Computed values

compound & space group & case & theory & largest moment of an atom by PBEsol+U+V [μB] \\
\hline
magnesium manganese orthosilicate & Pnma & element: Mn & PBEsol+U+V (U and V by linear response) & 4.23 \\
orthorhombic chromium(III) vanadate & - & element: Cr & PBEsol+U+V (U and V by linear response) & 2.46 \\
LiMn$_{11}$Ge$_{11}$O$_{32}$(CO$_4$) & P1 & element: Mn & PBEsol+U+V (U and V by linear response) & 4.22 \\
ZnMn12Al7Si11O44(AsO4) & P1 & element: Mn & PBEsol+U+V (U and V by linear response) & 4.34 \\